Simulation summary

Calculations on the aqueous conversion of [Bi(C3H4N2)(OH)(H2O)5]²⁺ (distorted pentagonal bipyramidal, singlet, ligand bound by 1 ring N, protonated at ring N) to [Bi(C3H4N2)(OH)(H2O)4]²⁺ (pentagonal pyramidal, singlet, ligand bound by 1 ring N, protonated at ring N) (balanced by liquid water; ligand, in any protonation state: imidazole) with PBE0-D3(BJ)/SMD//B3LYP-D4 with no outer waters (remark: not checked against measurements) yield a standard Gibbs energy change at 25 °C of -9.0 kJ/mol.